Relaxed structures from a DFT study of S substituting for Cu at the coincidence interface of Al-terminated θ-CuAl2(001) with Ta-terminated WC-type TaN(0001)

They can include metastable forms and reference structures, such as a clean host or a free molecule. Learned potentials proposed many of the starting structures, and made any amorphous part.

A periodic cell (Al62Cu31N45Ta60), relaxed in r2SCAN with the first 48 atoms held:
198
Lattice="6.0007 6.0007 0 -12.0015 6.0007 0 -0.9272 -0.064 23.9931" pbc="T T T"
Cu -1.676 2.666 0.045
Cu 0.016 4.354 0.049
Al -8.408 5.082 0.227
Al -3.831 6.52 0.214
Al -1 6.489 0.239
Al 1.745 6.916 0.224
Al -7.107 9.763 0.186
Al -3.812 3.678 0.258
Al -6.543 7.135 0.324
Al -4.467 9.224 0.326
Al 0.644 2.031 0.43
Al 2.367 4.183 0.426
Al 4.484 6.301 0.42
Al -0.233 8.9 1.346
N -9.531 5.256 20.32
N -7.523 7.259 20.347
N -5.535 9.249 20.348
N -1.137 2.862 20.418
N -3.934 3.651 20.368
N -6.737 4.447 20.389
N 0.883 4.844 20.41
N -1.928 5.659 20.368
N -12.331 6.046 20.366
N -4.745 6.469 20.356
N 2.879 6.842 20.411
N 0.071 7.654 20.395
N -10.321 8.055 20.365
N -2.721 8.462 20.39
N -8.333 10.058 20.376
Ta -4.314 2.047 21.843
Ta -5.137 4.861 21.806
Ta -7.973 5.676 21.791
Ta -0.339 6.023 21.839
Ta -10.721 6.429 21.774
Ta -3.154 6.846 21.805
Ta -8.712 8.436 21.81
Ta -3.969 9.682 21.793
Ta -6.727 10.421 21.815
Ta -1.525 1.22 21.89
Ta 0.488 3.234 21.888
Ta -2.366 4.076 21.852
Ta 2.478 5.23 21.939
Ta -5.948 7.657 21.87
Ta -1.124 8.832 21.93
Cu -6.841 4.748 23.86
Cu -3.059 8.53 23.858
Cu -11.805 5.641 23.961
Cu -9.945 7.494 23.956
Cu -2.865 2.039 1.949
Cu -8.22 8.463 1.932
Cu -5.771 10.896 1.925
Cu 0.625 5.524 2.011
Cu -5.327 5.35 2.054
Cu -2.578 8.055 2.088
Al -1.347 4.014 2.43
Al -9.671 6.368 2.505
Al -0.558 1.223 2.97
Al 1.478 3.262 3.053
Al -6.418 7.304 3.249
Al -7.695 4.428 3.258
Al -3.244 6.025 3.342
Al -4.47 9.237 3.259
Al -7.666 10.374 3.276
Al -4.552 3.273 3.364
Al 2.517 6.212 3.374
Al -0.485 7.299 3.428
Cu -8.546 8.138 4.245
Cu -5.475 11.311 4.246
Cu -2.452 2.35 4.287
Cu -5.526 5.308 4.426
Cu 0.482 5.269 4.434
Cu -2.508 8.261 4.477
Al -10.564 7.284 5.406
Al -6.517 9.227 5.388
Al -0.408 3.259 5.478
Al 2.542 4.273 5.532
Al 4.469 6.296 5.498
Al -6.497 3.268 5.596
Al -3.419 4.403 5.61
Al -7.61 6.112 5.619
Al -4.536 7.353 5.567
Al 1.412 7.378 5.579
Al -3.523 10.235 5.705
Al -1.509 6.235 5.761
Cu -8.529 8.192 6.634
Cu -5.559 11.319 6.649
Cu -2.427 2.434 6.67
Cu -5.415 5.334 6.803
Cu 0.586 5.251 6.959
Cu -2.474 8.295 6.962
Cu -5.197 8.939 7.423
Al 1.312 2.89 7.715
Al 2.632 6.442 7.747
Al -4.685 3.084 7.834
Al -7.601 10.249 7.79
Al -9.506 6.179 7.936
Al -7.348 4.291 8.008
Al -0.592 1.111 8.165
Al -6.702 7.095 8.159
Al -1.177 4.156 8.265
Al -3.828 6.907 8.392
Al -0.85 6.936 8.357
Cu -3.479 9.658 8.944
Cu -2.638 2.375 9.003
Cu -5.525 10.974 8.992
Cu 2.284 4.639 9.148
Cu -8.672 8.313 9.064
Cu -5.302 5.053 9.168
Al 1.64 2.139 10.817
Al -1.189 2.851 10.848
Al -3.928 3.593 10.763
Al -6.917 4.419 10.827
Al -9.611 5.316 10.832
Al -1.954 5.667 10.769
Al 2.788 6.8 10.76
Al 0.009 7.644 10.843
Al -5.443 9.246 10.797
Al -0.338 0.13 10.908
Al 0.684 4.848 10.894
Al -4.738 6.529 10.915
Al -7.496 7.186 10.851
Al -2.718 8.393 10.886
Al -8.185 9.983 10.872
Ta -1.552 1.233 13.127
Ta -4.352 2.03 13.097
Ta 0.456 3.226 13.121
Ta -2.345 4.047 13.104
Ta -5.136 4.834 13.122
Ta 2.464 5.233 13.124
Ta -7.933 5.648 13.104
Ta -0.345 6.039 13.141
Ta -10.724 6.445 13.124
Ta -3.125 6.831 13.134
Ta -5.935 7.657 13.112
Ta -8.733 8.447 13.145
Ta -1.133 8.84 13.125
Ta -6.716 10.445 13.131
Ta -3.925 9.646 13.151
N -1.153 2.85 14.59
N -3.947 3.645 14.578
N -6.743 4.452 14.586
N 0.86 4.845 14.588
N -9.538 5.258 14.591
N -1.942 5.649 14.6
N -12.343 6.056 14.592
N -4.744 6.451 14.584
N 2.849 6.846 14.59
N -7.534 7.253 14.587
N 0.057 7.647 14.594
N -10.345 8.061 14.596
N -2.735 8.45 14.595
N -5.537 9.256 14.596
N -8.344 10.056 14.593
Ta -1.54 1.248 16.035
Ta -4.338 2.045 16.03
Ta 0.461 3.249 16.036
Ta -2.338 4.044 16.03
Ta -5.135 4.845 16.023
Ta 2.463 5.247 16.036
Ta -7.933 5.649 16.022
Ta -0.335 6.045 16.039
Ta -10.738 6.453 16.026
Ta -3.134 6.846 16.031
Ta -5.933 7.648 16.024
Ta -8.736 8.451 16.029
Ta -1.132 8.846 16.034
Ta -3.932 9.649 16.027
Ta -6.737 10.452 16.029
N -1.139 2.851 17.494
N -3.936 3.647 17.485
N -6.735 4.447 17.48
N 0.865 4.85 17.497
N -9.535 5.253 17.469
N -1.935 5.649 17.488
N -12.343 6.056 17.48
N -4.736 6.451 17.477
N 2.863 6.851 17.495
N -7.534 7.253 17.472
N 0.066 7.65 17.492
N -10.34 8.058 17.48
N -2.73 8.451 17.483
N -5.536 9.253 17.474
N -8.34 10.057 17.484
Ta -4.332 2.046 18.947
Ta -2.331 4.048 18.943
Ta -5.132 4.847 18.93
Ta -7.928 5.648 18.916
Ta -0.328 6.049 18.948
Ta -10.734 6.453 18.915
Ta -3.129 6.85 18.931
Ta -5.93 7.65 18.924
Ta -8.731 8.453 18.926
Ta -3.927 9.649 18.918
Ta -6.733 10.452 18.927
Ta -1.532 1.251 18.956
Ta 0.467 3.25 18.956
Ta 2.469 5.25 18.959
Ta -1.128 8.849 18.953

A periodic cell (Al62Cu30N45STa60), relaxed in r2SCAN with the first 48 atoms held:
198
Lattice="6.0007 6.0007 0 -12.0015 6.0007 0 -0.9272 -0.064 23.9931" pbc="T T T"
Cu -1.676 2.666 0.045
Cu 0.016 4.354 0.049
Al -8.408 5.082 0.227
Al -3.831 6.52 0.214
Al -1 6.489 0.239
Al 1.745 6.916 0.224
Al -7.107 9.763 0.186
Al -3.812 3.678 0.258
Al -6.543 7.135 0.324
Al -4.467 9.224 0.326
Al 0.644 2.031 0.43
Al 2.367 4.183 0.426
Al 4.484 6.301 0.42
Al -0.233 8.9 1.346
N -9.531 5.256 20.32
N -7.523 7.259 20.347
N -5.535 9.249 20.348
N -1.137 2.862 20.418
N -3.934 3.651 20.368
N -6.737 4.447 20.389
N 0.883 4.844 20.41
N -1.928 5.659 20.368
N -12.331 6.046 20.366
N -4.745 6.469 20.356
N 2.879 6.842 20.411
N 0.071 7.654 20.395
N -10.321 8.055 20.365
N -2.721 8.462 20.39
N -8.333 10.058 20.376
Ta -4.314 2.047 21.843
Ta -5.137 4.861 21.806
Ta -7.973 5.676 21.791
Ta -0.339 6.023 21.839
Ta -10.721 6.429 21.774
Ta -3.154 6.846 21.805
Ta -8.712 8.436 21.81
Ta -3.969 9.682 21.793
Ta -6.727 10.421 21.815
Ta -1.525 1.22 21.89
Ta 0.488 3.234 21.888
Ta -2.366 4.076 21.852
Ta 2.478 5.23 21.939
Ta -5.948 7.657 21.87
Ta -1.124 8.832 21.93
Cu -6.841 4.748 23.86
Cu -3.059 8.53 23.858
Cu -11.805 5.641 23.961
Cu -9.945 7.494 23.956
Cu -8.222 8.448 1.938
Cu -5.789 10.898 1.922
Cu -2.838 2.062 1.967
Cu 0.651 5.514 1.966
Cu -5.375 5.332 2.062
Cu -2.615 8.069 2.057
Al -1.336 4.027 2.45
Al -9.709 6.361 2.534
Al -0.587 1.22 2.997
Al 1.471 3.222 3.007
Al -7.732 4.443 3.222
Al -4.524 9.223 3.245
Al -3.299 6.042 3.287
Al 2.507 6.211 3.348
Al -6.462 7.28 3.267
Al -0.495 7.26 3.334
Al -7.691 10.372 3.268
Al -4.563 3.226 3.364
Cu 0.412 5.146 4.312
Cu -8.583 8.145 4.266
Cu -5.52 11.29 4.253
Cu -2.483 2.331 4.353
Cu -5.543 5.274 4.426
Cu -2.547 8.267 4.423
Al -10.615 7.278 5.399
Al -6.579 9.246 5.395
Al -6.567 3.228 5.488
Al 2.519 4.282 5.496
Al -1.535 6.239 5.537
Al 4.427 6.321 5.532
Al 1.435 7.268 5.548
Al -4.595 7.389 5.514
Al -0.469 3.181 5.641
Al -3.404 4.376 5.553
Al -7.663 6.13 5.609
Al -3.586 10.253 5.678
Cu 0.494 5.208 6.736
Cu -8.65 8.212 6.666
Cu -5.615 11.388 6.679
Cu -5.441 5.388 6.78
Cu -2.552 2.381 6.882
Cu -2.526 8.277 6.913
Cu -5.226 8.989 7.399
Al -4.962 3.022 7.539
Al -7.416 4.354 7.947
Al -9.547 6.191 7.946
Al 2.577 6.237 7.901
Al -7.577 10.159 7.858
Al 1.673 3.514 8.081
Al -1.374 6.289 8.114
Al -6.737 7.12 8.109
Al -0.785 1.163 8.278
Cu -0.669 3.718 8.459
Al -2.978 4.302 8.51
Al -3.98 7.077 8.452
S 0.517 7.275 8.887
Cu -3.496 9.664 8.946
Cu -5.543 11.026 8.999
Cu -5.273 4.992 9.137
Cu -8.645 8.225 9.115
Al 1.649 2.043 10.843
Al -1.176 2.854 10.78
Al -6.91 4.414 10.83
Al 0.775 4.753 10.792
Al -9.609 5.304 10.828
Al 2.887 6.864 10.834
Al -5.488 9.263 10.794
Al -8.346 10.039 10.78
Al -0.373 0.132 10.915
Al -3.98 3.646 10.899
Al -1.946 5.625 10.874
Al -4.768 6.497 10.94
Al -7.484 7.186 10.881
Al -2.745 8.359 10.885
Al 0.002 7.663 11.014
Ta -1.532 1.249 13.14
Ta -4.332 2.036 13.126
Ta 0.472 3.228 13.107
Ta -2.323 4.037 13.132
Ta 2.463 5.238 13.092
Ta -7.934 5.64 13.11
Ta -0.324 6.02 13.133
Ta -10.723 6.439 13.126
Ta -5.938 7.658 13.117
Ta -8.73 8.446 13.145
Ta -1.141 8.843 13.148
Ta -3.927 9.637 13.143
Ta -6.737 10.448 13.116
Ta -5.141 4.839 13.158
Ta -3.135 6.828 13.158
N -1.138 2.853 14.601
N -3.94 3.649 14.6
N -6.748 4.449 14.603
N 0.868 4.843 14.587
N -9.54 5.253 14.591
N -1.933 5.647 14.605
N -12.343 6.054 14.591
N -4.744 6.453 14.604
N 2.863 6.845 14.589
N -7.537 7.253 14.589
N 0.063 7.645 14.603
N -10.338 8.055 14.593
N -2.736 8.447 14.605
N -5.542 9.26 14.589
N -8.346 10.061 14.586
Ta -1.535 1.248 16.04
Ta -4.333 2.044 16.04
Ta 0.467 3.249 16.037
Ta -2.332 4.045 16.041
Ta -5.133 4.844 16.038
Ta 2.467 5.249 16.033
Ta -7.934 5.648 16.026
Ta -0.33 6.044 16.042
Ta -10.736 6.451 16.026
Ta -3.132 6.845 16.041
Ta -5.934 7.649 16.028
Ta -8.735 8.451 16.027
Ta -1.131 8.844 16.045
Ta -3.934 9.649 16.028
Ta -6.737 10.453 16.025
N -1.134 2.851 17.498
N -3.934 3.647 17.492
N -6.735 4.447 17.486
N 0.868 4.85 17.497
N -9.536 5.252 17.47
N -1.931 5.649 17.493
N -12.341 6.055 17.48
N -4.736 6.451 17.483
N 2.866 6.849 17.498
N -7.535 7.253 17.474
N 0.068 7.649 17.497
N -10.338 8.058 17.48
N -2.73 8.451 17.488
N -5.537 9.253 17.474
N -8.339 10.058 17.482
Ta -2.329 4.048 18.947
Ta -5.131 4.847 18.935
Ta -7.928 5.648 18.918
Ta -10.733 6.453 18.915
Ta -3.128 6.85 18.935
Ta -5.93 7.651 18.926
Ta -8.731 8.453 18.926
Ta -3.928 9.649 18.919
Ta -6.733 10.452 18.927
Ta -1.531 1.251 18.958
Ta -4.33 2.045 18.951
Ta 0.469 3.25 18.956
Ta 2.471 5.25 18.959
Ta -0.326 6.049 18.951
Ta -1.128 8.848 18.957

A periodic cell (Al62Cu30N45STa60), relaxed in r2SCAN with the first 48 atoms held:
198
Lattice="6.0007 6.0007 0 -12.0015 6.0007 0 -0.9272 -0.064 23.9931" pbc="T T T"
Cu -1.676 2.666 0.045
Cu 0.016 4.354 0.049
Al -8.408 5.082 0.227
Al -3.831 6.52 0.214
Al -1 6.489 0.239
Al 1.745 6.916 0.224
Al -7.107 9.763 0.186
Al -3.812 3.678 0.258
Al -6.543 7.135 0.324
Al -4.467 9.224 0.326
Al 0.644 2.031 0.43
Al 2.367 4.183 0.426
Al 4.484 6.301 0.42
Al -0.233 8.9 1.346
N -9.531 5.256 20.32
N -7.523 7.259 20.347
N -5.535 9.249 20.348
N -1.137 2.862 20.418
N -3.934 3.651 20.368
N -6.737 4.447 20.389
N 0.883 4.844 20.41
N -1.928 5.659 20.368
N -12.331 6.046 20.366
N -4.745 6.469 20.356
N 2.879 6.842 20.411
N 0.071 7.654 20.395
N -10.321 8.055 20.365
N -2.721 8.462 20.39
N -8.333 10.058 20.376
Ta -4.314 2.047 21.843
Ta -5.137 4.861 21.806
Ta -7.973 5.676 21.791
Ta -0.339 6.023 21.839
Ta -10.721 6.429 21.774
Ta -3.154 6.846 21.805
Ta -8.712 8.436 21.81
Ta -3.969 9.682 21.793
Ta -6.727 10.421 21.815
Ta -1.525 1.22 21.89
Ta 0.488 3.234 21.888
Ta -2.366 4.076 21.852
Ta 2.478 5.23 21.939
Ta -5.948 7.657 21.87
Ta -1.124 8.832 21.93
Cu -6.841 4.748 23.86
Cu -3.059 8.53 23.858
Cu -11.805 5.641 23.961
Cu -9.945 7.494 23.956
Cu -8.234 8.46 1.943
Cu -5.784 10.903 1.922
Cu -2.855 2.037 1.953
Cu 0.616 5.543 1.982
Cu -5.32 5.354 2.053
Cu -2.595 8.068 2.09
Al -1.345 4.021 2.441
Al -9.679 6.36 2.51
Al -0.558 1.223 2.982
Al 1.463 3.249 3.036
Al -7.704 4.427 3.236
Al -4.572 3.251 3.334
Al -3.243 6.027 3.338
Al -6.438 7.295 3.26
Al -4.503 9.217 3.253
Al -7.688 10.382 3.268
Al 2.493 6.193 3.358
Al -0.506 7.314 3.416
Cu -5.498 11.287 4.241
Cu -2.487 2.308 4.301
Cu -8.563 8.159 4.264
Cu 0.406 5.237 4.35
Cu -5.546 5.293 4.426
Cu -2.53 8.267 4.489
Al -0.404 3.177 5.385
Al -10.546 7.227 5.386
Al -6.565 9.249 5.394
Al -3.44 4.323 5.497
Al 2.489 4.261 5.549
Al 4.436 6.271 5.492
Al -6.501 3.259 5.577
Al -7.611 6.117 5.621
Al -4.598 7.37 5.564
Al 1.435 7.37 5.564
Al -1.608 6.249 5.724
Al -3.569 10.264 5.675
Cu -2.427 2.406 6.692
Cu 0.53 5.345 6.726
Cu -8.579 8.198 6.659
Cu -5.597 11.33 6.658
Cu -5.363 5.278 6.81
Cu -2.536 8.337 6.945
Cu -5.274 8.972 7.42
Al 1.252 2.849 7.756
Al 2.611 6.249 7.813
Al -5.018 2.723 7.934
Al -9.525 6.155 7.943
Al -7.634 10.2 7.879
Al -7.372 4.327 7.99
Al -2.916 4.589 8.127
Al -0.696 1.055 8.192
Al -6.757 7.09 8.154
Al -1.104 6.872 8.408
Al -4.015 7.103 8.451
S 0.126 4.641 8.817
Cu -3.489 9.652 8.933
Cu -2.767 2.272 8.994
Cu -5.541 10.961 9.001
Cu -8.723 8.285 9.082
Cu -5.261 4.995 9.154
Al 1.613 2.035 10.825
Al -1.18 2.792 10.828
Al -3.878 3.605 10.79
Al -6.898 4.414 10.829
Al -9.604 5.284 10.831
Al -0.004 7.669 10.843
Al -5.48 9.24 10.805
Al -8.322 10.029 10.797
Al -0.369 0.098 10.921
Al 0.867 4.873 10.943
Al -1.958 5.716 10.86
Al -4.762 6.512 10.934
Al 2.854 6.84 10.86
Al -7.512 7.194 10.855
Al -2.734 8.383 10.887
Ta -1.537 1.232 13.147
Ta -4.338 2.042 13.112
Ta 0.469 3.232 13.105
Ta -2.323 4.047 13.11
Ta -5.13 4.836 13.132
Ta 2.476 5.232 13.119
Ta -7.93 5.641 13.103
Ta -0.329 6.042 13.134
Ta -10.725 6.435 13.126
Ta -3.126 6.836 13.149
Ta -5.937 7.65 13.114
Ta -8.73 8.442 13.146
Ta -1.127 8.839 13.13
Ta -3.925 9.638 13.148
Ta -6.727 10.431 13.126
N -1.138 2.851 14.591
N -3.934 3.649 14.586
N -6.737 4.451 14.589
N 0.87 4.843 14.588
N -9.535 5.253 14.59
N -1.931 5.652 14.599
N -12.336 6.046 14.594
N -4.742 6.449 14.594
N 2.857 6.847 14.596
N -7.536 7.25 14.588
N 0.062 7.65 14.598
N -10.344 8.057 14.59
N -2.732 8.45 14.602
N -5.538 9.254 14.594
N -8.342 10.055 14.594
Ta -1.534 1.248 16.039
Ta -4.331 2.045 16.034
Ta 0.466 3.248 16.035
Ta -2.33 4.045 16.033
Ta -5.13 4.845 16.028
Ta 2.467 5.248 16.039
Ta -7.931 5.647 16.023
Ta -0.329 6.046 16.039
Ta -10.735 6.45 16.026
Ta -3.129 6.846 16.037
Ta -5.932 7.647 16.026
Ta -8.734 8.449 16.027
Ta -1.128 8.845 16.037
Ta -3.93 9.647 16.027
Ta -6.734 10.45 16.029
N -1.134 2.851 17.496
N -3.932 3.647 17.487
N -6.732 4.447 17.482
N 0.868 4.85 17.498
N -9.533 5.251 17.469
N -1.93 5.649 17.489
N -12.34 6.054 17.481
N -4.734 6.451 17.48
N 2.867 6.85 17.498
N -7.533 7.252 17.473
N 0.069 7.65 17.494
N -10.338 8.057 17.48
N -2.728 8.451 17.485
N -5.535 9.251 17.475
N -8.338 10.056 17.484
Ta -4.33 2.046 18.949
Ta -2.329 4.048 18.944
Ta -5.13 4.847 18.931
Ta -7.927 5.647 18.916
Ta -0.326 6.049 18.949
Ta -10.733 6.453 18.915
Ta -3.127 6.85 18.933
Ta -5.929 7.65 18.925
Ta -8.73 8.452 18.926
Ta -3.926 9.649 18.918
Ta -6.732 10.451 18.927
Ta -1.531 1.251 18.957
Ta 0.469 3.25 18.956
Ta 2.471 5.25 18.96
Ta -1.127 8.849 18.955

A periodic cell (Al62Cu30N45STa60), relaxed in r2SCAN with the first 48 atoms held:
198
Lattice="6.0007 6.0007 0 -12.0015 6.0007 0 -0.9272 -0.064 23.9931" pbc="T T T"
Cu -1.676 2.666 0.045
Cu 0.016 4.354 0.049
Al -8.408 5.082 0.227
Al -3.831 6.52 0.214
Al -1 6.489 0.239
Al 1.745 6.916 0.224
Al -7.107 9.763 0.186
Al -3.812 3.678 0.258
Al -6.543 7.135 0.324
Al -4.467 9.224 0.326
Al 0.644 2.031 0.43
Al 2.367 4.183 0.426
Al 4.484 6.301 0.42
Al -0.233 8.9 1.346
N -9.531 5.256 20.32
N -7.523 7.259 20.347
N -5.535 9.249 20.348
N -1.137 2.862 20.418
N -3.934 3.651 20.368
N -6.737 4.447 20.389
N 0.883 4.844 20.41
N -1.928 5.659 20.368
N -12.331 6.046 20.366
N -4.745 6.469 20.356
N 2.879 6.842 20.411
N 0.071 7.654 20.395
N -10.321 8.055 20.365
N -2.721 8.462 20.39
N -8.333 10.058 20.376
Ta -4.314 2.047 21.843
Ta -5.137 4.861 21.806
Ta -7.973 5.676 21.791
Ta -0.339 6.023 21.839
Ta -10.721 6.429 21.774
Ta -3.154 6.846 21.805
Ta -8.712 8.436 21.81
Ta -3.969 9.682 21.793
Ta -6.727 10.421 21.815
Ta -1.525 1.22 21.89
Ta 0.488 3.234 21.888
Ta -2.366 4.076 21.852
Ta 2.478 5.23 21.939
Ta -5.948 7.657 21.87
Ta -1.124 8.832 21.93
Cu -6.841 4.748 23.86
Cu -3.059 8.53 23.858
Cu -11.805 5.641 23.961
Cu -9.945 7.494 23.956
Cu -2.848 2.012 1.943
Cu -5.775 10.905 1.928
Cu -5.35 5.35 2.03
Cu 0.621 5.521 1.995
Cu -8.259 8.476 1.96
Cu -2.591 8.075 2.069
Al -1.35 4.009 2.444
Al -9.672 6.37 2.53
Al -0.55 1.226 2.985
Al 1.476 3.26 3.036
Al -7.735 4.411 3.229
Al -3.238 6 3.236
Al -6.495 7.281 3.243
Al -4.515 9.229 3.249
Al -4.58 3.213 3.299
Al -7.66 10.387 3.294
Al 2.495 6.197 3.38
Al -0.497 7.279 3.4
Cu -2.502 2.324 4.28
Cu -8.565 8.188 4.322
Cu -5.443 11.328 4.26
Cu -5.585 5.245 4.371
Cu 0.425 5.215 4.389
Cu -2.529 8.228 4.443
Al -3.477 4.338 5.413
Al -4.61 7.284 5.353
Al -0.473 3.221 5.472
Al 2.515 4.311 5.547
Al 4.523 6.323 5.479
Al -10.568 7.291 5.523
Al -6.573 9.323 5.455
Al -6.54 3.226 5.556
Al -7.639 6.16 5.622
Al 1.411 7.274 5.627
Al -1.576 6.207 5.701
Al -3.489 10.271 5.657
Cu -2.571 2.371 6.676
Cu -5.447 5.267 6.738
Cu -8.534 8.3 6.742
Cu 0.497 5.233 6.846
Cu -5.481 11.288 6.761
Cu -2.49 8.285 6.934
Cu -4.983 8.777 7.154
Al -0.436 1.567 7.755
Al -4.989 2.916 7.831
Al -2.942 4.798 7.924
Al -7.481 4.32 8.021
Al 1.599 3.36 8.075
Al -9.636 6.324 8.093
Al -6.687 7.003 8.11
Al 2.006 6.428 8.337
Al -0.937 6.772 8.343
Al -6.787 9.682 8.351
Al -3.898 7.182 8.582
Cu -0.714 4.003 8.659
S 4.481 5.756 8.936
Cu -3.804 9.866 8.899
Cu -2.746 2.555 9.002
Cu -5.237 5.055 9.104
Cu -8.569 8.262 9.163
Al 0.887 4.855 10.743
Al 1.635 2.026 10.806
Al -1.861 5.628 10.783
Al 0.041 7.625 10.821
Al -2.735 8.438 10.835
Al -0.369 0.048 10.942
Al -1.156 2.88 10.859
Al -3.968 3.664 10.862
Al -6.799 4.42 10.855
Al -9.528 5.292 10.853
Al 2.802 6.949 10.876
Al -7.436 7.178 10.902
Al -5.507 9.273 10.87
Al -8.327 10.017 10.864
Al -4.737 6.502 10.963
Ta -1.535 1.252 13.129
Ta -4.348 2.054 13.131
Ta 0.485 3.245 13.105
Ta -2.326 4.057 13.122
Ta 2.478 5.247 13.097
Ta -7.925 5.632 13.114
Ta -0.32 6.04 13.123
Ta -10.722 6.435 13.126
Ta -3.109 6.84 13.14
Ta -5.922 7.65 13.137
Ta -1.13 8.841 13.123
Ta -6.728 10.441 13.124
Ta -5.128 4.846 13.162
Ta -8.727 8.426 13.151
Ta -3.918 9.637 13.159
N -1.135 2.86 14.588
N -3.937 3.655 14.601
N -6.737 4.448 14.601
N 0.872 4.851 14.583
N -9.537 5.258 14.595
N -1.925 5.655 14.601
N -12.339 6.056 14.591
N -4.729 6.457 14.606
N 2.86 6.857 14.591
N -7.532 7.249 14.596
N 0.059 7.653 14.599
N -10.341 8.053 14.592
N -2.728 8.45 14.603
N -5.536 9.257 14.601
N -8.34 10.053 14.588
Ta -1.533 1.252 16.035
Ta -4.329 2.048 16.038
Ta 0.469 3.252 16.031
Ta -2.327 4.049 16.036
Ta -5.128 4.848 16.039
Ta 2.47 5.251 16.032
Ta -7.93 5.649 16.029
Ta -0.326 6.048 16.037
Ta -10.735 6.452 16.028
Ta -3.125 6.848 16.038
Ta -5.929 7.649 16.033
Ta -8.732 8.451 16.029
Ta -1.127 8.847 16.04
Ta -3.93 9.65 16.032
Ta -6.734 10.453 16.03
N -1.132 2.853 17.495
N -3.93 3.649 17.491
N -6.732 4.448 17.487
N 0.871 4.851 17.495
N -9.533 5.254 17.472
N -1.927 5.651 17.491
N -12.34 6.057 17.48
N -4.731 6.453 17.485
N 2.869 6.851 17.497
N -7.532 7.254 17.476
N 0.07 7.651 17.496
N -10.338 8.059 17.48
N -2.726 8.452 17.488
N -5.534 9.254 17.477
N -8.338 10.058 17.483
Ta -4.328 2.046 18.95
Ta -2.327 4.049 18.945
Ta -5.129 4.848 18.935
Ta -7.927 5.648 18.919
Ta -0.324 6.05 18.949
Ta -10.733 6.454 18.916
Ta -3.126 6.851 18.934
Ta -5.929 7.651 18.927
Ta -8.73 8.454 18.926
Ta -3.926 9.649 18.92
Ta -6.732 10.452 18.927
Ta -1.53 1.252 18.956
Ta 0.47 3.251 18.955
Ta 2.471 5.251 18.958
Ta -1.126 8.849 18.956
